DFT results

With r²SCAN, we obtain for SrCa3Ir2Ag2N2 [Fmmm] a bulk modulus B of 83 GPa.
Calculations on InTi₄NiSe₈ [F4̄3m] with PET-OMat-S (machine-learned potential) yield a bulk modulus B of 74 GPa.
With EAM (force field), we obtain for Fe₂Co₅Ni [I4/mmm] a bulk modulus B of 161 GPa.
With GGA-PBEsol, we obtain for NbW₂CoAl₂ [Pmma] a bulk modulus B of 206 GPa.
With SevenNet-0 (machine-learned potential), we obtain for CoRuAgCu [Pmm2] a bulk modulus B of 143 GPa.
Calculations on Ti₂InTe₄ [P2/m] (same cell size and shape as Zr₂InTe₄) with HSE yield a bulk modulus B of 18 GPa.
Calculations on Ru₂CoNiAl₄ [P4mm] with HSE yield a bulk modulus B of 198 GPa.
With PET-OMat-S (machine-learned potential), we obtain for TaRhPdZn [I4̄m2] a bulk modulus B of 204 GPa.
With PET-MAD-S 1.6 (machine-learned potential), we obtain for Ba₆ZnAu [I4/mmm] a bulk modulus B of 14 GPa.
Calculations on MgTi3Ir4 [R-3m] with SevenNet-0 (machine-learned potential) (remark: doubtful: the cell is unstable against strain in DFT) yield a bulk modulus B of 169 GPa.
With LDA, we obtain for Sc₃Sn [Pm3̄m] a bulk modulus B of 76 GPa.
With GFN1-xTB (tight binding), we obtain for Pb₃CdTe₄ [R3̄m] a bulk modulus B of 77 GPa.
With HSE, we obtain for TaAu₃ [Pmmn] a bulk modulus B of 196 GPa.
Calculations on V₇Ni [Im3̄m] with PET-OMat-S (machine-learned potential) yield a bulk modulus B of 182 GPa.
Calculations on Ti₅Mg₃ [Cmmm] with PET-MAD-S 1.6 (machine-learned potential) yield a bulk modulus B of 77 GPa.
Calculations on Hg₂CdSeTe₂ [P3m1] with PET-OMat-S (machine-learned potential) yield a bulk modulus B of 37 GPa.
Calculations on InAl₃P₄ [Fmmm] (same cell size and shape as InAl₃As₄) with GGA-PBEsol yield a bulk modulus B of 55 GPa.
With SevenNet-l3i5 (machine-learned potential), we obtain for PbCu₃Te₂Se₂ [Fmm2] a bulk modulus B of 46 GPa.
Calculations on Cd₂HfZrN₄ [P2/m] with HSE yield a bulk modulus B of 193 GPa.
Calculations on HfZrTi2Fe2Ru2 [P-4m2] with GGA-PBEsol yield a bulk modulus B of 204 GPa.
With PET-MAD-S 1.6 (machine-learned potential), we obtain for Ag5Cu3 [P4/mmm] a bulk modulus B of 98 GPa.
Calculations on NaAlTe₂ [P3̄m1] with PBEsol+D3(BJ) yield a bulk modulus B of 43 GPa.
With PET-OMat-S (machine-learned potential), we obtain for Co₂Pt₂Ni₃ [R3̄m] a bulk modulus B of 209 GPa.
With GGA-PBEsol, we obtain for B₃NP₂ [P3m1] a bulk modulus B of 198 GPa.